reaction iPr-amd* → CH3CH(CH3)NCCH3* + CH3CH(CH3)N* on Si-terminated CoSi2(111), iPr-amd: N,N'-diisopropylacetamidinate | harmonic transition-state theory on RPBE//rev-vdW-DF2 | log10 of the forward rate constant in s⁻¹ (200 °C): 3.8 | log10 of the forward rate constant in s⁻¹ (300 °C): 5.5 | log10 of the forward rate constant in s⁻¹ (400 °C): 6.7 | log10 of the backward rate constant in s⁻¹ (300 °C, per site at unit coverages): 0.2
isolated slab with 5 metal-atom layers built from bulk P42/nmc Hf0.5Zr0.5O2 in the (101) orientation, orientation given for a 3.6 Å × 3.6 Å × 5.2 Å cell, alternating hafnium and zirconium planes, biaxial strain ε = -3%, bare surfaces | r2SCAN+rVV10 (remark: not checked against measurements) | mean bond length of O bound to 3 cations (at the polarization's positive face): 2.19 Å | mean Bader charge of O bound to 3 cations (at the polarization's positive face): -1.34 e | mean bond length of O bound to 4 cations (at the polarization's positive face): 2.21 Å | mean Bader charge of O bound to 4 cations (at the polarization's positive face): -1.34 e
MoO(OH)(a) + H(a) → MoO(a) + H2O(a) reaction on the Si-terminated (10-11) slab of hexagonal MoSi2 | RPBE//rev-vdW-DF2 (remark: the barrier may be far too high, as the path may not begin at the reactant's lowest pose; only an estimate, as no saddle converged) | activation barrier from the separately adsorbed reactants: 1.45 eV
amorphous 1:2:1 indium-gallium-zinc oxide, O atom (bonded to 1 In and 2 Ga; 2.97 Å from the defect) at an O vacancy holding two H (charge +2; as one H on metal and a hydroxyl; the missing O was bonded to 1 In, 2 Ga and 1 Zn; nearest metals Ga at 1.7 Å, Ga at 2.2 Å, In at 2.4 Å, Zn at 2.5 Å and Zn at 3.6 Å) | LAK on r2SCAN geometries (remark: such values missed their lab check; a learned potential made the glass) | quadrupole coupling C_Q of ¹⁷O: 5.66 MHz